baddeleyite-type HfO₂, Lu_Hf–Zr_Hf, charge -1, atom: Lu with 7 O at 2.15 to 2.33 Å, part of the defect
functional: r2SCAN ΔSCF
remark: such values missed their lab check, which had only other elements
Lu 4d XPS chemical shift vs. Lu on the Hf site (q = -1): 0.03 eV
initial-state Lu 4d binding-energy shift with respect to the Lu_Hf defect with charge -1: 0.05 eV
final-state contribution to the Lu 4d core-level shift relative to Lu on the Hf site in charge state -1: -0.02 eV